Simulation summary

## HgCd3Te4 (P-43m)
evGW0 results
computed electronic band gap: 1.29 eV
experiment: Cd0.75Hg0.25Te (alloy, F-43m): optical gap = 1.15 eV (film, electrodeposited as x = 0.72, annealed at 300 C with Hg loss, optical absorption)

## CaSc2O4 (Cmcm), (130) surface
r2SCAN results
remark: on (130), C next to Sc, H to O and Sc
dissociative adsorption barrier of gas-phase CH4 (r2SCAN): 0.99 eV
r2SCAN CH4* dissociation barrier: 1.13 eV
r2SCAN transition-state energy for CH4 dissociation: 0.99 eV